Computed values

According to DFT-r2SCAN, monoclinic Na2AlRhO4 (space group C2/m, No. 12) has a formation energy of -2.09 eV/atom.
According to DFT-r2SCAN, orthorhombic Tc2FeSn3 (space group Cmmm, No. 65) has a formation energy of 0.05 eV/atom.
According to r2SCAN+rVV10, monoclinic thulium pentaphosphide (space group P21/m, No. 11) has a formation energy of -0.65 eV/atom.
According to DFT-r2SCAN, Ba24Pt3Ti20SiO72 (space group P3m1) has a formation energy of -3.18 eV/atom.
According to r2SCAN+rVV10, CeRuSn (space group C2/m) has a formation energy of -0.69 eV/atom.
According to DFT-r2SCAN, hexagonal Zr5InBi3 (space group P63/mcm, No. 193) has a formation energy of -0.48 eV/atom.
Experimentally, BaTe (NaCl type (B1), Fm-3m) has a formation enthalpy of -266 kJ/mol, or -1.38 eV/atom (298 K). According to DFT-r2SCAN, NaCl-type barium monotelluride (without spin polarization) has a formation energy of -2.12 eV/atom.
According to DFT-r2SCAN, NpNiGa5 (space group P4/mmm) has a formation energy of -0.44 eV/atom.
According to DFT-r2SCAN, Ba2NiOsO6 (space group P-3m1) has a formation energy of -2.07 eV/atom.
At the DFT-r2SCAN level, trigonal MnRu6Si5 (space group P-3m1, No. 164) shows a formation energy of -0.64 eV/atom.
According to DFT-r2SCAN, orthorhombic Ti4ON (space group Cmmm, No. 65) has a formation energy of -1.70 eV/atom.
According to DFT-r2SCAN, MgNi2Sn (space group Fm-3m) has a formation energy of -0.23 eV/atom.
According to DFT-HSE06, Mg2SnF6 (space group P-31m) has a formation energy of -3.17 eV/atom.
According to DFT-r2SCAN, trigonal TiW2 (space group P-3m1, No. 164) has a formation energy of -0.06 eV/atom.
At the DFT-r2SCAN level, triclinic Sr7Mn4AlSb4O24 (space group P1, No. 1) shows a formation energy of -2.42 eV/atom.
According to rev-vdW-DF2, monoclinic ScTeSe4 (space group C2/m, No. 12) has a formation energy of -0.64 eV/atom.
At the HSEsol level, orthorhombic CsSmGeSe4 (space group P212121, No. 19) shows a formation energy of -1.34 eV/atom.
According to DFT-r2SCAN, tetragonal Ti2AgBe2 (space group P4/mbm, No. 127) (without spin polarization) has a formation energy of -0.09 eV/atom.
At the DFT-r2SCAN level, orthorhombic HfGaGe (space group Cmcm, No. 63) shows a formation energy of -0.50 eV/atom.
At the r2SCAN+rVV10 level, orthorhombic KBa4O5 (space group Immm, No. 71) shows a formation energy of -2.45 eV/atom.
At the DFT-r2SCAN level, orthorhombic Ce3Si4 (space group Immm, No. 71) shows a formation energy of -0.75 eV/atom.
At the r2SCAN+rVV10 level, monoclinic Al8Te12S3 (space group C2/c, No. 15) shows a formation energy of -0.63 eV/atom.
According to r2SCAN+rVV10, monoclinic KGd(CO3)2 (space group C2/c, No. 15) has a formation energy of -2.33 eV/atom.
At the DFT-r2SCAN level, orthorhombic SrIr4Ge5As (space group I222, No. 23) (without spin polarization) shows a formation energy of -0.42 eV/atom.
At the DFT-r2SCAN level, tetragonal AgHg2AlTe4 (space group I-42m, No. 121) shows a formation energy of -0.32 eV/atom.
At the DFT-r2SCAN level, monoclinic Mg15TaSi16O48 (space group Cm, No. 8) shows a formation energy of -2.76 eV/atom.
According to DFT-r2SCAN, Fe14AlSi (space group P4/mmm) has a formation energy of -0.11 eV/atom.
According to DFT-r2SCAN, tetragonal Ca4Zr3V8MoO32 (space group I-42m, No. 121) (without spin polarization) has a formation energy of -2.92 eV/atom.
According to DFT-r2SCAN, cubic MgRu2P (space group Fm-3m, No. 225) has a formation energy of -0.25 eV/atom.
At the r2SCAN+D4 level, AuGeTe (space group Pbcn) shows a formation energy of -0.11 eV/atom.
At the r2SCAN+rVV10 level, tetragonal ordered Mg0.25Cd0.75Te (space group P-4m2, No. 115) shows a formation energy of -0.64 eV/atom.
At the DFT-r2SCAN level, orthorhombic Sr3Ni2In3 (space group Cmcm, No. 63) (without spin polarization) shows a formation energy of -0.33 eV/atom.